With PBE, we obtain for Ru2GeSi (space group P21) (+0.75% uniaxial strain along [010]) a longest center-to-vertex distance in the Ru coordination polyhedron of 2.988 Å and a mean lateral strain ε_lat of -0.270 %.